Simulation summary

| formula | symmetry | system | functional | remark | result |
|---|---|---|---|---|---|
| Pd2P | Cmc21 | - | optB88-vdW | doubtful: it includes the strain energy of another functional's geometry | formation enthalpy -0.36 eV atom⁻¹ |
| C$_{10}$H$_{16}$N$_2$O$_8$Pd | P1, no. 1 | at 1 GPa | evGW0@PBEsol | - | theoretical smallest valence-to-conduction band gap at the same k-point 5.656 eV |
| Mg$_2$Sc$_6$N | Fm$\bar{3}$m, no. 225 | - | WC | - | electronic density of states near the Fermi level (within about 0.2 eV) 1.117 states/eV per atom |
| Ca2Rh | I4/mmm | - | PET-OMat-S (machine-learned potential) | - | formation enthalpy -0.29 eV atom⁻¹ |
| Ag$_2$AuSb$_4$ | C2/m, no. 12 | - | DFT (PBEsol) | - | electronic density of states near the Fermi level (within about 0.2 eV) 0.480 states/eV per atom |
| IrNiCu$_2$Ag$_3$ | Cm, no. 8 | - | DFT (PBEsol) | - | electronic density of states near the Fermi level (within about 0.2 eV) 0.662 states/eV per atom |
| C$_7$H$_5$Br$_2$NO$_2$ | P$\bar{1}$, no. 2 | at 1 GPa | r2SCAN+D3(BJ) | - | first-shell O bond distance (max.) 1.002 angstrom; volume change -6.476 % |
| Cu$_2$AuSn | P4/mmm, no. 123 | - | DFT (PBEsol) | - | electronic density of states near the Fermi level (within about 0.2 eV) 0.303 states/eV per atom; mean Fermi speed 10.49 10⁵ m/s |